InAlS3 in P63/mmc, +2% biaxial strain in the (10-10) plane, other dimensions held
functional: PET-MAD-S 1.6 (machine-learned potential)
E_strain: 9.377 meV per atom
mean in-plane stress σ∥ (positive = tensile): 3.455 GPa

Ta2PdS6 in C2/m, +1.5% biaxial strain in the (001) plane, other dimensions held
functional: r2SCAN+D3(BJ)
E_strain: 3.464 meV per atom
mean in-plane stress σ∥ (positive = tensile): 1.942 GPa

LaCoO3 in R-3c, -1% biaxial strain in the (0001) plane
functional: PET-OMat-S (machine-learned potential)
E_strain: 1.601 meV per atom
mean in-plane stress σ∥ (positive = tensile): -2.328 GPa

Tl2VSCl5 in I4mm, (001)-plane biaxial strain: +3%
functional: DFT (r2SCAN)
E_strain: 2.687 meV per atom
mean in-plane stress σ∥ (positive = tensile): 0.579 GPa

Pu3Al in P4mm, +3.6% (001) biaxial strain, out-of-plane dimension fixed
functional: PET-OMat-S (machine-learned potential)
remark: doubtful
E_strain: -41.98 meV per atom
mean in-plane stress σ∥ (positive = tensile): 0.584 GPa

HfSn3S6Se2 in P3m1, +1.5% biaxial strain in the (10-10) plane
functional: r2SCAN+D3(BJ)
E_strain: 2.531 meV per atom
mean in-plane stress σ∥ (positive = tensile): 1.172 GPa

C5H4N2Se2 in P21/m, -1% biaxial strain in the (010) plane
functional: rVV10
E_strain: 0.494 meV per atom
mean in-plane stress σ∥ (positive = tensile): -0.676 GPa

Na2H11PO8 in Pmn2_1, +3% [100] uniaxial strain, lateral dimensions fixed
functional: r2SCAN+D3(BJ)
E_strain: 1.375 meV per atom
uniaxial stress (+ tensile, − compressive): 1.552 GPa

W4CuAgGa2 in Pm, +3% (001) biaxial strain, out-of-plane dimension fixed
functional: SevenNet-0 (machine-learned potential)
remark: doubtful: it relaxed to a cell whose proportions differ from the given one's by over 8%
E_strain: 28.46 meV per atom
mean in-plane stress σ∥ (positive = tensile): 8.956 GPa

VCo3 in P6_3/mmc, -3% (10-10) biaxial strain, out-of-plane dimension fixed
functional: MEAM (force field)
E_strain: 28.47 meV per atom
mean in-plane stress σ∥ (positive = tensile): -14.58 GPa

KO in Cmce, +1.5% [100] uniaxial strain, lateral dimensions fixed
functional: PET-MAD-S 1.6+D3(BJ) (machine-learned potential)
E_strain: 0.965 meV per atom
uniaxial stress (+ tensile, − compressive): 1.109 GPa

ordered AgAl0.75Ga0.25Te2 in Cm, uniaxial strain ∥ [001]: -4.5%
functional: SevenNet-l3i5 (machine-learned potential)
E_strain: 7.303 meV per atom
uniaxial stress (+ tensile, − compressive): -1.641 GPa

Co4Ag3 in R-3m, +0.75% uniaxial strain along [11-20]
functional: PET-OMat-S (machine-learned potential)
E_strain: 0.336 meV per atom
uniaxial stress (+ tensile, − compressive): 1.004 GPa

CaIrSn2 in Cmcm, sheared by +4.5% between the [010] and [001] axes
functional: PET-OMat-S (machine-learned potential)
E_strain: 4.408 meV per atom
shear stress component: 1.332 GPa

chalcopyrite CuBSe2 in I-42d, (100)-plane biaxial strain: -0.5%
functional: PET-OMat-S (machine-learned potential)
E_strain: 0.377 meV per atom
mean in-plane stress σ∥ (positive = tensile): -0.701 GPa

Ga6AlAs6Sb in R3m, (11-20)-plane biaxial strain: -3%
functional: DFT (PBEsol)
E_strain: 19.40 meV per atom
mean in-plane stress σ∥ (positive = tensile): -4.416 GPa

NbAs in I41md, +0.75% shear strain between [100] and [001]
functional: mBEEF
E_strain: 0.117 meV per atom
shear stress component: 0.446 GPa

Ba3SSe2 in P-3m1, -1% biaxial strain in the (11-20) plane
functional: DFT (LDA)
E_strain: 2.036 meV per atom
mean in-plane stress σ∥ (positive = tensile): -0.887 GPa

GdAgOSe in P4/nmm, (001)-plane biaxial strain: +3%
functional: PET-OMat-S+D3(BJ) (machine-learned potential)
E_strain: 14.39 meV per atom
mean in-plane stress σ∥ (positive = tensile): 3.835 GPa

Sc2CoAl4Ge2 in I4/mmm, (100)-plane biaxial strain: -3.6%
functional: PET-OMat-S (machine-learned potential)
E_strain: 31.91 meV per atom
mean in-plane stress σ∥ (positive = tensile): -8.961 GPa

ordered Zr1.5Ti0.5NbGe2 in Amm2, sheared by +2.25% between the [001] and [010] axes
functional: PET-OMat-S (machine-learned potential)
E_strain: 1.973 meV per atom
shear stress component: 1.544 GPa

Zn2In2S5 in R3m, -0.75% biaxial strain in the (11-20) plane
functional: rev-vdW-DF2
E_strain: 0.855 meV per atom
mean in-plane stress σ∥ (positive = tensile): -0.723 GPa

Al2Ga3N3As2 in C2, (001)-plane biaxial strain: +3%
functional: DFT (r2SCAN)
E_strain: 18.47 meV per atom
mean in-plane stress σ∥ (positive = tensile): 6.545 GPa

W, uniaxial strain ∥ [110]: -0.5%
functional: GFN1-xTB (tight binding)
E_strain: 0.461 meV per atom
uniaxial stress (+ tensile, − compressive): -1.839 GPa

W2Mo in Cmcm, +2.4% biaxial strain in the (001) plane
functional: EAM (force field)
E_strain: 27.41 meV per atom
mean in-plane stress σ∥ (positive = tensile): 11.02 GPa

TaAs in I4_1md, +2% [100] uniaxial strain, lateral dimensions fixed
functional: r2SCAN+D3(BJ)-ATM
E_strain: 6.144 meV per atom
uniaxial stress (+ tensile, − compressive): 5.643 GPa

YZnAl in P63/mmc, -3.6% biaxial strain in the (0001) plane, other dimensions held
functional: SevenNet-0 (machine-learned potential)
E_strain: 33.17 meV per atom
mean in-plane stress σ∥ (positive = tensile): -7.739 GPa

Ta4AuC2As in P-6m2, +1.6% biaxial strain in the (0001) plane
functional: DFT (r2SCAN)
E_strain: 8.249 meV per atom
mean in-plane stress σ∥ (positive = tensile): 5.586 GPa

Zr3NiO in Cmcm, +2.25% biaxial strain in the (010) plane, other dimensions held
functional: MACE-MPA-0 (machine-learned potential)
E_strain: 14.71 meV per atom
mean in-plane stress σ∥ (positive = tensile): 5.907 GPa

FePt3 in I4/mmm, (001)-plane biaxial strain: +1.5%
functional: hybrid DFT (HSE06)
remark: doubtful
E_strain: 5.517 meV per atom
mean in-plane stress σ∥ (positive = tensile): 3.933 GPa

B2 IrAl in Pm-3m, +3% uniaxial strain along [110], other dimensions held
functional: MS1
E_strain: 15.56 meV per atom
uniaxial stress (+ tensile, − compressive): 11.87 GPa

LuAu2 in P6/mmm, +2.4% uniaxial strain along [0001]
functional: DFT (PBEsol)
remark: doubtful
E_strain: 4.136 meV per atom